Computed values

We ran rVV10 on PdAu$_4$ (Immm) and found that its density of states within about 0.2 eV of the Fermi energy is 0.348 states/eV per atom.